Computed values

Within PET-MAD-S 1.6 (machine-learned potential), CaGa2SiN4 in I-42m, No. 121 is found to have a Voigt–Reuss–Hill shear modulus of 78.69 GPa, a VRH-averaged elastic modulus E of 202.8 GPa, a C11 of 309.3 GPa, a C12 of 112.2 GPa, a C13 of 141.8 GPa and a C33 of 147.5 GPa.
IrGaS in Pmn21, No. 31 was studied in PET-OMat-S (machine-learned potential), where its Voigt–Reuss–Hill shear modulus equals 69.99 GPa, its VRH-averaged elastic modulus E equals 178.0 GPa, its Poisson's ratio (Hill) equals 0.272, its longitudinal wave speed cL in a polycrystal equals 4.783 km s⁻¹, its transverse wave speed cT in a polycrystalline solid equals 2.677 km s⁻¹ and its Debye temperature derived from elastic moduli equals 347.3 K.